First-principles data

crystal & symmetry & system & theory & result \\
\hline
VBO4 & I4_1/amd, no. 141 & carriers: holes & PBEsol, with HSE06's band energies & hole mobility along the highest-mobility axis (full matrix elements) 63 cm2/V·s; μp in the basal plane of a uniaxial (tetragonal, trigonal or hexagonal) crystal 63 cm2/V·s; μh along c (tetragonal, trigonal or hexagonal) 22 cm2/V·s; p-type weighted mobility μp(md*/m0)^(3/2) 280 cm2/V·s; momentum relaxation time τm for holes 54 fs; abs(S) at nh = 10¹⁸ cm⁻³ (same model) 570 μV K⁻¹ \\
Ti4SiN3 & R-3m, no. 166 & - & r2SCAN meta-GGA & shear elastic modulus 151 GPa; Young's modulus 372 GPa \\
Ca3NiN & Cmcm, no. 63 & - & r2SCAN meta-GGA & V/N 21.0 Å3/atom \\
Zr3B4Se & P-6m2, no. 187 & - & GGA-PBEsol & enthalpy of formation -1.14 eV/atom \\
Al5O6(NO2)(OH)2 & P-1, no. 2 & - & r2SCAN+rVV10 & enthalpy of formation -2.49 eV/atom \\
Y5Ir3 & P4/ncc & - & r2SCAN meta-GGA & V/N 23.6 Å3/atom \\
Sr9HO8 & I4/mmm & - & r2SCAN+rVV10 & bulk modulus 88 GPa \\
TmGeO & R-3m, no. 166 & - & r2SCAN meta-GGA & mass density 8.44 g cm⁻³; decomposition energy ΔEd (compound minus competing phases) -18 meV atom⁻¹ \\
Ga5AsTe4 & R3m & - & HSE06+D3 & net spin moment 0.00 μ_B/atom \\
CaCu2O2 & Pnma, no. 62 & - & r2SCAN+U & net spin moment 0.00 μ_B/atom \\
LiNiSi & Pnma & (201) surface, no spin & r2SCAN meta-GGA & WF 3.79 eV \\
Rb2GeH2 & P-1, no. 2 & - & r2SCAN, from the Fermi surface & average plasma frequency ωp 1.87 eV \\